formula, space group, system, method, result, measured
Zr2BiSb, R3m, -1.5% [0001] uniaxial strain, r2SCAN+SOC, N(E) within ~0.2 eV of EF 0.286 states/eV per atom; average Fermi velocity 2.826 10⁵ m/s, -
CsRb3Fe2O4, Amm2, -, PBEsol, lowest optical phonon frequency at Γ (imaginary shown as negative) -167.9 cm^-1, -
MnO, Cmc21, biaxially strained by -2% in the (001) plane, HSE06, computed band gap 1.95 eV, unstrained MnO (Fm-3m): band gap = 3.7 eV
KBiSeTe, R3m, -, mBEEF, hole conductivity effective mass (directional harmonic mean) 1.764 m₀, -